Calculated properties

According to r2SCAN+rVV10, InCdTeI (R3m) has a formation energy of -0.42 eV per atom.